| Compound | Symmetry | Functional | Result |
|---|---|---|---|
| Lu$_{2}$CoIn$_{3}$ | P6$_{3}$/mmc, hexagonal | MACE-MPA-0 (machine-learned potential) | elastic constant C$_{44}$ 43.48 GPa |
| HfW2N3 | P-3m1 | PET-OMAD-S (machine-learned potential) | elastic constant C$_{44}$ 182.1 GPa; Poisson's ratio (Hill) 0.345; polycrystalline longitudinal sound velocity 5.752 km/s; polycrystalline shear wave velocity 2.796 km/s; Debye temperature from elastic wave velocities 428.5 K |
| Sn$_{2}$TiS$_{3}$Se$_{3}$ | P3m1, trigonal | MACE-MPA-0+D3(BJ) (machine-learned potential) | elastic constant C$_{44}$ 9.60 GPa |
| Cd$_{2}$Hg$_{3}$Se$_{3}$Te$_{2}$ | R3m, rhombohedral | MACE-MPA-0 (machine-learned potential) | elastic constant C$_{44}$ 11.24 GPa; Poisson's ratio (Hill) 0.340; polycrystalline longitudinal sound velocity 2.889 km/s; polycrystalline shear wave velocity 1.421 km/s; Debye temperature from elastic wave velocities 147.7 K |
| PtCdSeTe | P4/mmm | PET-OMAD-S (machine-learned potential) | elastic constant C$_{44}$ 12.50 GPa; Poisson's ratio (Hill) 0.368; polycrystalline longitudinal sound velocity 3.699 km/s; polycrystalline shear wave velocity 1.690 km/s; Debye temperature from elastic wave velocities 203.4 K |
| Zr$_{3}$Sn$_{3}$N$_{8}$ | R3, rhombohedral | PET-OMat-S (machine-learned potential) | elastic constant C$_{44}$ 30.60 GPa; Poisson's ratio (Hill) 0.374; polycrystalline longitudinal sound velocity 5.396 km/s; polycrystalline shear wave velocity 2.424 km/s; Debye temperature from elastic wave velocities 323.8 K |
| Ta3Hf3C2N | P3 | SevenNet-l3i5 (machine-learned potential) | elastic constant C$_{44}$ 78.92 GPa; Poisson's ratio (Hill) 0.336; polycrystalline longitudinal sound velocity 4.613 km/s; polycrystalline shear wave velocity 2.294 km/s; Debye temperature from elastic wave velocities 310.6 K |
| LuGaAl$_{2}$O$_{6}$ | R3, rhombohedral | SevenNet-0 (machine-learned potential) | elastic constant C$_{44}$ 77.04 GPa; Poisson's ratio (Hill) 0.299; polycrystalline longitudinal sound velocity 6.738 km/s; polycrystalline shear wave velocity 3.608 km/s; Debye temperature from elastic wave velocities 553.4 K |